| compound | method | remark | result |
|---|---|---|---|
| AlH2(CH3)(ads) → AlH(CH3)(ads) + H(ads) on Al3Sc(111) with mixed Al/Sc termination | optB88-vdW//rev-vdW-DF2 | the same calculation in rev-vdW-DF2 missed its lab check | activation barrier from the adsorbed reactant 0.01 eV; energy of the transition state relative to the gas-phase reactant -1.91 eV |
| dissociation of adsorbed CH2CCH2 into adsorbed CH2C and CH2 on the Si-terminated (112) surface of tetragonal WSi2 | optB88-vdW//rev-vdW-DF2 | the same calculation in rev-vdW-DF2 missed its lab check; the surface itself rearranges | activation barrier from the adsorbed reactant 0.71 eV; energy of the transition state relative to the gas-phase reactant -1.24 eV |
| SiHN(CH3)2* → SiN(CH3)2* + H* on Mo(321) | RPBE//rev-vdW-DF2 | - | activation barrier from the adsorbed reactant 0.05 eV |
| surface reaction CNH_ads → NH_ads + C_ads at the N/Ti-terminated (100) surface of TiN | optB88-vdW//rev-vdW-DF2 | the same calculation in rev-vdW-DF2 missed its lab check | activation barrier from the adsorbed reactant 1.45 eV |